DFT results

Task: estimate the hybrid DFT (HSE06) result for cubic perovskite strontium stannate.
Answer: calculated E_g 3.1 eV
In the lab, SrSnO3 (Pnma) shows a band gap of 4.16 eV.